DFT results

Crystal	Space group	Case	Theory	Remark	Result
Sc2Co3Cu4	Fmmm	-	LDA	-	total magnetic moment per atom 0.31 μB per atom
monoclinic VSnS2Se2	Cm	substitutional antimony on the selenium site (next to 1 Sn and 2 V), 1/12 substitution	SevenNet-0 (machine-learned potential)	doubtful: it includes the strain energy of another functional's geometry	energy of substitution 0.76 eV
monoclinic CsSc3Cu2Te6	C2/m	neutral scandium vacancy (7-fold site), 36-atom supercell, elemental reference states	MACE-MPA-0 (machine-learned potential)	-	defect formation energy 3.98 eV
tetragonal IrCo5Ni	I4mm	substitutional gold on the iridium site, 1/5 substitution	GGA-PBEsol	-	energy of substitution 0.63 eV
In2Al8N8SbAs	P-4	-	PET-MAD-S 1.6 (machine-learned potential)	-	formation enthalpy -0.81 eV atom⁻¹
tetragonal Cu2GaAlTe4	I-42m	substitutional zinc on the copper site, 1/8 substitution	PET-OMat-S (machine-learned potential)	-	energy of substitution -0.06 eV
tetragonal Co2NiCuAl4	P4mm	-	r²SCAN	-	length of lattice vector a 2.865 Å; length of lattice vector c 11.52 Å
tetragonal HfCo4Al3	P4/mmm	neutral aluminum vacancy (site 3 of 3), 32-atom supercell, elemental reference states	PET-OMat-S (machine-learned potential)	-	defect formation energy 2.95 eV
(001)-oriented monoclinic LaScO3 surface	P2_1/m	12.8 Å slab	r²SCAN	-	CBM depth below vacuum 1.51 eV
GeSiC	I41md	-	GGA-PBEsol	-	electronic DOS in a window of about ±0.2 eV centered on the Fermi energy 0.238 states/eV per atom
cubic MgGa3	Pm-3m	substitutional lead on the gallium site, 1/24 substitution	HSE12s	doubtful: the cells may differ in a second way, such as a distortion that only some of them made, so their differences needn't come from the stated change	electronic DOS in a window of about ±0.4 eV centered on the Fermi energy 0.339 states/eV per atom
tetragonal Ga2SiSe	I-42d	-	GGA-PBEsol	-	lowest Γ-point phonon frequency excluding acoustic modes (imaginary reported as negative) 67.11 cm-1